Ru5ZnAl6 intermetallic in No. 71 by r2SCAN => reflectance (450 nm) 44 %, reflectance (550 nm) 50 %, reflectance (633 nm) 50 %, reflectance (650 nm) 50 %
CsLi2OsBr8 (cesium lithium osmium bromide) in No. 2 by r²SCAN+rVV10 => electrons per atom (filled shells, Cs 5p) 6.0, band centre from the valence band top (filled shells, Cs 5p) -6.61 eV, electrons per atom (filled shells, Os 5d) 6.1, band centre from the valence band top (filled shells, Os 5d) -3.58 eV, electrons per atom (filled shells, Br 4p) 5.4, band centre from the valence band top (filled shells, Br 4p) -1.64 eV
CaMgSi (calcium magnesium silicide) in No. 62 by r2SCAN => quadrupole coupling size (Mg) 2.45 MHz, highest NQR line (Mg) 0.719 MHz, field gradient Vzz (Si) 1.89 ×10²¹ V/m², field gradient's asymmetry (Si) 0.19
AuHf4N3 (gold hafnium nitride) in No. 194 by r2SCAN => colour CIELAB (L*) 83, colour CIELAB (a*) 3, colour CIELAB (b*) 4, colour CIELAB (C*) 5
InSbTe3 in Pnma by r²SCAN+rVV10 => electron mass (along b) 0.25 m_e, electron mass (along c) 0.44 m_e, electron mass (along a) 0.55 m_e
ordered Ba0.5Ca0.5 in No. 129 by r2SCAN => states at the Fermi level per eV per atom of its element (Ba 5d) 0.77, states at the Fermi level per eV per atom of its element (Ca 3d) 0.41
K2CuIn3Se6 in C2/c by r²SCAN+rVV10 => nearest neighbours (Cu–Se) 2.41 Å, nearest neighbours (In–Se) 2.58 Å, nearest neighbours (K–Se) 3.27 Å
Na2TlAgF6 (sodium thallium silver fluoride) in No. 146 by HSE06 => calculated band gap 2.7 eV